InHfMg₂ (space group P4/mmm), tungsten substituting for hafnium, 1-in-8 replacement
functional: DFT-r2SCAN
ΔE_sub: 2.17 eV

Al₂Hg₂MgCa (space group C2/m)
functional: DFT-PBEsol
volume per atom: 21.3 A^3/atom

TcCa₂LiH₆ (space group Fm3̄m), iron substituting for technetium, 1-in-4 replacement
functional: PBEsol+DMFT
maximum long-time d-shell magnetic moment in the paramagnetic phase: 0.803 Bohr magnetons
largest instantaneous d-electron local moment: 1.425 Bohr magnetons

Cr2O3 (space group Immm)
functional: TPSS
remark: not the ground state
computed electronic band gap: 0.21 eV
experiment: Cr2O3 (eskolaite, R-3c): band gap = 3.5 eV

Ti2Pt2In, (100) film, about 7 Å thick (on the ordered crystal's own axes)
functional: DFT-PBEsol
work function: 4.23 eV

Pt₃TaCa₂Si₄ (space group C222), gold substituting for platinum (4-fold site), 1-in-9 replacement
functional: DFT-HSE06
density of states within about 0.4 eV of the Fermi energy: 0.317 states/eV per atom

Ga₂InP₂Sb (space group Imm2)
functional: DFT-HSE06
lattice parameter along the a axis: 4.092 angstrom
lattice constant b: 4.130 angstrom
lattice parameter c: 17.57 angstrom
mass per unit volume: 4.898 g cm⁻³
mean nearest-neighbour distance: 2.473 angstrom
separation of the closest pair of atoms: 2.418 angstrom

Pd₅NiCo₆Fe₄ (space group P1̄)
functional: EAM (force field)
incompressibility: 171 GPa

MgMnF4 (space group C2/c), (110) surface, 9.2 Å film
functional: r2SCAN+rVV10
IP: 5.70 eV

Ni₂PtCo (space group P4/mmm), neutral nickel vacancy, supercell size: 32 atoms, reference: pure elements
functional: DFT-r2SCAN
E_f: 1.39 eV

Zr₃Se (space group I4̄), (110)-oriented surface, 7.8 Å slab
functional: DFT-HSE06
work function: 3.19 eV

In₂Cu₂Ni₂TiHf (space group P4̄m2), neutral titanium on the hafnium site, periodic cell with 32 atoms
functional: DFT-r2SCAN
density of states within about 0.4 eV of the Fermi energy: 0.474 states/eV per atom